Compound & Space group & Case & Theory & Remark & Result \\
\hline
elementary step CH2C(O)CHCCHC* + * → CCHCCHCO* + CH2* on Ir(111) & - & - & harmonic transition-state theory on rev-vdW-DF2 & this method missed its lab check on barriers & log10 of the forward rate coefficient in s⁻¹ at 200 °C 1.5; log10 of the forward rate coefficient in s⁻¹ at 300 °C 3.7; log10 of the forward rate coefficient in s⁻¹ at 400 °C 5.2; common logarithm of the rate constant of the back reaction in s⁻¹ per site, at 300 °C and unit coverages 3.8 \\
a free-standing (110) film of 6 cation layers cut from tetragonal (P42/nmc) ZrO2 & - & indexed on a 3.6 × 3.6 × 5.2 Å cell, 1×2 cell, bare, held to its symmetry & one-shot HSE06 on r2SCAN+rVV10 orbitals and geometries & not checked against measurements; keeps its phase only while its symmetry is held; the k-mesh can miss a band edge & ionisation potential averaged over the two faces 8.74 eV; electron affinity referenced to the mean vacuum level of the two surfaces 3.47 eV; computed bandgap (counting any surface states) 5.27 eV \\
amorphous Al2O3 with 7.2 OH per nm² & - & C atom (bonded to H and 2 C; one of 5 alike) of intact adsorbed benzaldehyde, coverage 0.90 per nm² & r2SCAN+rVV10 & one small patch, and a learned potential made the glass; the surface is metastable, as it has a lower form & C–H bond length 1.08 Å; shortest C–C bond 1.39 Å; longest C-C bond distance 1.40 Å; height above the topmost non-hydrogen atom of the adsorbate-free surface 1.2 Å \\
Mn–Mo pair (neutral atoms, isolated) & - & lowest electronic state found, relative to the separate atoms & scalar-relativistic CCSD(T) & not checked against measurements & energy relative to the separated atoms at R = 0.3 Å 7014.8 eV; energy relative to the separated atoms at R = 0.35 Å 4676.5 eV; energy relative to the separated atoms at R = 0.4 Å 3258.8 eV; energy relative to the separated atoms at R = 0.45 Å 2336.7 eV; energy relative to the separated atoms at R = 0.5 Å 1709.1 eV; energy relative to the separated atoms at R = 0.6 Å 964.2 eV \\
one additional O atom incorporated in an amorphous W2C matrix & - & in one cell, at the most stable site, with nearby atoms W 2.12, W 2.17, W 2.18, W 2.18, W 2.23 Å away, without zero-point energy & RPBE on rescaled r2SCAN geometries & not checked against measurements; a learned potential made the glass & absorption energy per atom at the most stable site relative to triplet-state O2 gas -1.77 eV \\
reaction Mo(PhEt)* → Mo(cyclo[C(CHCH3)CHCHCHCHCH])* + H* on Mo(110) & - & PhEt: ethylbenzene & harmonic transition-state theory on RPBE//rev-vdW-DF2 & - & log10 of the forward rate coefficient in s⁻¹ at 200 °C 6.2; log10 of the forward rate coefficient in s⁻¹ at 300 °C 7.3; log10 of the forward rate coefficient in s⁻¹ at 400 °C 8.1; common logarithm of the rate constant of the back reaction in s⁻¹ per site, at 300 °C and unit coverages 5.8 \\
substitutional fluorine impurity (F_O) in amorphous In-Ga-Zn-O of composition In:Ga:Zn = 1:1:2 & - & at an O site originally bonded to Zn at 1.97 Å, Zn at 2.07 Å, In at 2.13 Å, In at 2.29 Å, Fermi level at the conduction band minimum, against ½F2 and ½O2 & HISS & a learned potential made the glass; not checked against measurements; one site in one model; the ion has left its site, so it's more like an interstitial near a neutral vacancy; includes a lasting rearrangement of the glass & E_form, charge state -1 0.20 eV \\
diamond-cubic germanium & Fd-3m, #227 & substitutional boron impurity, at the measured lattice, charge -1, Td symmetry, atom: the defect's B, with 4 Ge as neighbours & DFT-r2SCAN & - & Einstein frequency along the stiffest axis (all other atoms fixed) 517 cm^-1; second-highest vibrational wavenumber from the single-atom partial Hessian (all other atoms frozen) 517 cm^-1; ν̃_E (softest axis, all other atoms fixed) 516 cm^-1 \\
gaseous SiF2(OiPr) & - & name: difluoro(isopropoxo)silicon & ωB97X-D3(BJ) & - & length of the shortest bond between central Si and ligand F 1.593 Å; center-to-ligand d_max(Si–F) 1.603 Å; Si-O internuclear distance 1.621 Å; angle F-Si-F 107 degrees; min ∠F-Si-O 107 degrees; maximum bond angle θ(F-Si-O) 110 degrees \\
bare wurtzite ZnO(10-10) & - & ordered monolayer of the thiol C12H26S (R-SH → RS* + H*, R = dodecyl, H* on a surface anion), 3.98 molecules per nm², 2 per cell & rev-vdW-DF2 & - & number of gauche defects in the tails 0 per cell; avg. no. of bonds to substrate 1.5 per molecule; mean bond length between adsorbate S and surface Zn 2.35 Å \\
non-crystalline InGaZnO4 formed by cooling at 3 kelvin per picosecond & - & O atom (bonded to 2 In and 2 Zn; 3.47 Å from the defect) at interstitial H (charge +1; as a hydroxyl; nearest metals Zn at 2.5 Å, Zn at 2.6 Å, In at 2.7 Å, Zn at 2.9 Å and Zn at 3.0 Å) & LAK on r2SCAN geometries & such values missed their lab check; a learned potential made the glass & ¹⁷O quadrupolar coupling constant C_Q 2.49 MHz \\
C49 hafnium digermanide & - & r2SCAN structure, axes c < a < b & DFT-PBEsol & - & G/A (ballistic) across (111) 0.386 ×10¹⁵ S/m² \\
adsorbate-free W(110) & - & N atom (bonded to 3 Si, and to W of the surface) of intact adsorbed trisilylamine, coverage 0.88 per nm² & r2SCAN ΔSCF on r2SCAN+rVV10 geometries & its lab check passed, but had no case like this; partly dissociated, with a bond stretched by over 18%; at best metastable, as a reacted form is lower & Fermi-referenced N 1s XPS binding energy calibrated to a single measured peak 397.40 eV \\
cleavage of CHC* into CH* and adsorbed carbon on θ-CuAl2(001) terminated by Al & - & - & RPBE//rev-vdW-DF2 & not checked against measurements; the surface itself rearranges & surface reaction energy ΔE, each adsorbate in its own cell -0.66 eV \\
the gas-phase dissociative ionization e⁻ + CuCp(PH3) → CuCp + PH3⁺ + 2 e⁻ & - & - & r2SCAN-D4//ωB97X-D3(BJ) & not checked against measurements & thermochemical onset at 0 K 11.85 eV \\
amorphous In-Ga-Zn oxide (In:Ga:Zn = 1:1:4) & - & Ga atom (with a share of the trapped electrons; neighbours O at 1.84, 1.96 and 2.08 Å; nearest metal Zn at 2.41 Å; 2.56 Å from the defect) at interstitial H (charge -1; as a hydroxyl; nearest metals Zn at 2.2 Å, Zn at 2.4 Å, Zn at 2.4 Å, Ga at 2.6 Å and In at 2.9 Å) & HSE06 ΔSCF on r2SCAN geometries & not checked against measurements; a learned potential made the glass; it may ionize in a larger cell; metals trap two of the electrons, and in HSE06 such forms are almost never as stable as charge +1; without the cell's charged background, about 0.2 eV higher per unit of positive charge & Ga 2p binding energy relative to the average for gallium in the defect-free film -0.62 eV \\
SiBrCl on the Si-terminated (10-12) surface of TaSi2 & - & - & optB88-vdW//rev-vdW-DF2 & the same calculation in rev-vdW-DF2 missed its lab check & formation energy referenced to gas-phase HCl, SiH4, HBr and H2 -2.25 eV \\
Si-rich hydrogenated amorphous silicon nitride (a-SiN:H, 13 at.% H, Si52N56H16 supercell) & - & reaction Si-Si + HF → Si-F + H-Si of one molecule with one Si-Si bond, at one 2.56 Å bond picked for a low transition state, with the attacked Si bonded to 1 H, 2 N and 1 Si, and the leaving Si to 1 N and 3 Si at angles of 89°, 118° and 126° to the bond, with the molecule beside it, before it reacts & r2SCAN+rVV10 & the glass is a bond-switching model & Si–Si distance between the attacked center and the leaving atom 2.56 Å; distance between the attacked Si and the F of the molecule 3.92 Å; separation between the incoming molecule's F and the transferred H 0.98 Å; separation between the departing silicon and the hydrogen being transferred 3.96 Å \\
gaseous NiCl2(OH2) & - & name: aquadichloronickel & ωB97M-V//ωB97X-D3(BJ) & not checked against measurements; spin-contaminated & adiabatic ionization potential 10.15 eV \\
adsorbate-free Ru(0001) & - & C atom (in C2H5; bonded to 3 H and C) of reacted EtI (split into C2H5 (on Ru) and I (on Ru)), coverage 0.99 per nm² & r2SCAN on r2SCAN+rVV10 geometries & other products may be lower & atoms-in-molecules (AIM) charge on C in the ground state -0.04 e; QTAIM charge of C in the presence of the core hole, including the hole's charge -1.10 e; core-hole-induced increase in the adsorbate's Bader electron count (overestimates CT) 0.58 \\
hexagonal gallium nitride & - & manganese substituting for gallium, charge +2, spin 1, about C3v symmetry, nucleus: Mn with 4 N at 1.81 Å, part of the defect and with the most spin & DFT-HSE06 & - & Voronoi atomic spin population ρ 2.256 electrons; s-orbital spin population in the atom's PAW sphere 0.017 electrons; spin-up minus spin-down p occupation in the atom's PAW sphere -0.010 electrons; d-projected spin magnetization within the atom's PAW sphere 2.220 electrons \\
wurtzite AlN alloyed with Ca and Ti at 8.33% and 8.33% of the cation sites, respectively & - & (0001) film at 0% biaxial strain, one quasi-random Al40Ca4Ti4N48 cell, single domain & DFT-PBEsol & not checked against measurements & e33 1.78 C m⁻²; e31 -0.59 C m⁻²; e15 -0.34 C m⁻²; e31,f -1.35 C m⁻² \\
Sr-doped polar orthorhombic HfO2 (Pca2₁) with Sr on 6.25% of cation sites and charge-compensating vacancies on 3.12% of O sites & - & (001) film at +2% biaxial strain, one quasi-random Hf30Sr2O62 cell & r2SCAN+rVV10 & - & average Bader charge of Sr 1.60 e; average Bader charge of Hf 2.72 e; average Bader charge of O -1.37 e \\
rutile titanium dioxide & - & bromine substituting for oxygen, with the pure elements as reservoirs & DFT-HSE06 & not checked against measurements & formation energy ΔEf with the Fermi level at the center of the bandgap 4.02 eV; equilibrium charge state for a mid-gap Fermi level 1 e; formation energy at the VBM for charge state +1 2.32 eV; formation energy at the VBM for charge state 0 5.54 eV \\